With transition-state theory with Eckart tunneling on ωB97M-V//ωB97X-D3(BJ), we obtain for the gas-phase abstraction WOF4 + H → WOF3 + HF (remark: not checked against measurements; strong spin-orbit coupling is left out) a high-pressure-limit log₁₀(reaction efficiency per collision) at 100 °C of -10.3, a high-pressure-limit log₁₀(reaction efficiency per collision) at 200 °C of -9.0, a high-pressure-limit log₁₀(reaction efficiency per collision) at 300 °C of -7.9 and a high-pressure-limit log₁₀(reaction efficiency per collision) at 400 °C of -7.1.
Calculations on an O atom (bonded to 3 Ga at 1.85 to 2.01 Å) (the higher in coupling of 2 such) in Ga$_2$O$_3$ in the amorphous phase (pristine structure from quench run 4) with LAK on r2SCAN geometries (remark: such values missed their lab check; a learned potential made the glass) yield a ¹⁷O quadrupolar coupling constant C_Q of 4.17 MHz.
Calculations on a 5-layer stack of BN in Ab Ba Ac Ba Ab stacking (sites lettered from the bottom, anions in capitals) with DFT-LDA (remark: not checked against measurements) yield an out-of-plane distance between the interfacial atomic planes of layers 1 and 2 from the bottom of 3.247 Å, an out-of-plane distance between the interfacial atomic planes of layers 2 and 3 from the bottom of 3.229 Å, an out-of-plane distance between the interfacial atomic planes of layers 3 and 4 from the bottom of 3.229 Å and an out-of-plane distance between the interfacial atomic planes of layers 4 and 5 from the bottom of 3.247 Å.
Calculations on Si dangling bond with two N and one O back bonds near the Si(001)/Si$_2$N$_2$O interface (3.4 Å into the amorphous Si2N2O from interface 2, total charge 0, reaction: Si-H + H′2 → Si-H′ + HH′) with HISS + transition-state theory with a kT/h prefactor (remark: one path at one site in one model; not checked against measurements) yield a common logarithm of the forward rate coefficient in s⁻¹, with zero-point correction, at 125 °C of -20.5, a common logarithm of the forward rate coefficient in s⁻¹, with zero-point correction, at 400 °C of -6.6, a log10 k$_r$ (s⁻¹, ZPE-corrected, T = 125 °C) of -20.5 and a log10 k$_r$ (s⁻¹, ZPE-corrected, T = 400 °C) of -6.6.
With DFT (PBEsol), we obtain for the Hf adatom on the mixed Al/Hf-terminated HfAl(001) surface (CrB structure) (ideal, unreconstructed surface) (remark: the same calculation in r2SCAN missed its lab check on pure metals' adatoms; its lowest form is Hf on Al's site plus Al adatom; this ideal face wouldn't be stable in equilibrium) a migration energy barrier in the [100] direction of 1.54 eV and a saddle-point energy for hopping along [100], referenced to the unreconstructed defect of 0.33 eV.
With PBE0-D3(BJ)//ωB97X-D3(BJ), we obtain for the gas-phase silylation Ru(dmpd)2 + SiH4 → Ru(SiH3)(dmpd) + Hdmpd (Hdmpd: 2,4-dimethyl-1,3-pentadiene, dmpd: 2,4-dimethylpentadienyl) (remark: not checked against measurements) a ΔH$_{rxn}$ at 298 K of 183.7 kJ mol⁻¹.
Calculations on Ru(cyclo[CH$_2$CHCHCHCHCH])* on Ru(10$\bar{1}$1) with rev-vdW-DF2 yield a net Bader charge of the adsorbate of -0.38 e, a Δφ on adsorption at 0.93 nm² per adsorbate of -1.05 eV and a highest harmonic wavenumber of the adsorbate of 3047 cm^-1.
Calculations on the reaction Ru(tmm)(CO)2* + H2 → Ru(tmm)(CO)(H2)* + CO on AlN(0001), with NH2 on three in four of the top Al atoms and NH3 on the rest, carrying the product of Ru(tmm)(CO)3 → Ru(tmm)(CO)2* + CO (at a gas pressure of 10 Pa, in a 1.00 nm² simulation cell) with transition-state theory on optB88-vdW//r2SCAN+rVV10 (remark: not checked against measurements; the adsorbed and transition states count from slightly different forms of the surface; the polar slab has an unscreened field; the precursor's own reaction is doubtful; the reference surface relaxed to a lower form; with estimated vibrations) yield a log10(r$_{net}$ / s⁻¹) per site at 150 °C, competing reactions neglected of -20.6, a log10(r$_{net}$ / s⁻¹) per site at 250 °C, competing reactions neglected of -15.9, a log10(r$_{net}$ / s⁻¹) per site at 350 °C, competing reactions neglected of -12.7 and a log10(r$_{net}$ / s⁻¹) per site at 450 °C, competing reactions neglected of -10.4.